Calculated properties

With rev-vdW-DF2, we obtain for Si in place of one Mo atom in the top plane of the Mo(111) surface a height of the silicon atom over the uppermost atoms of the pristine surface of -0.02 Å, a Si offset from the lattice site of 0.02 Å, a nearest Si–Mo separation of 2.53 Å, a Si Bader charge of -0.44 e and a maximal displacement magnitude among host atoms of 0.10 Å.
With DFT-PBEsol, we obtain for Mg-Hf co-doped wurtzite AlN with 16.7% Mg and 16.7% Hf on the cation sites ((0001) film, +2% epitaxial strain, one Al$_{32}$Mg$_{8}$Hf$_{8}$N$_{48}$ SQS supercell) (remark: the same calculation in r2SCAN+rVV10 missed its lab check) a thickness coupling coefficient kt² of 34.8 %.